Simulation summary

r²SCAN predicts that LaYSc2O6 (space group No. 8) (+1.5% uniaxial strain along [100]) has an average volume per atom of 13.4 Å³/atom.